First-principles data

formula & case & method & remark & result \\
\hline
p(2×2)-reconstructed Si(100) slab (initially adsorbate-free, tilted dimers) with HF added at an areal density of 1.7 nm⁻² & recoil ejection of H from the surface, primary knock-on atom H, 0.07 Å deeper than the outermost atom, 1 H–Si bond to the slab, directed along the normal toward vacuum, 1.18 nm² cell, 0 K & r2SCAN & Bader's method divides the host's own bonds unreliably & mean Bader charge on the bonded Si neighbors before the kick 0.60 e \\
gaseous Cu(NEt2) & - & PBE0-D3(BJ) & - & Cu-N internuclear separation (center-ligand) 1.820 Å; IAO charge on the central Cu 0.47 e; q$_{Bader}$(Cu), central atom 0.43 e \\